When Co₂Rh (space group P3̄m1) is calculated with r²SCAN+rVV10, the magnetization M is 1.51 μ_B/atom.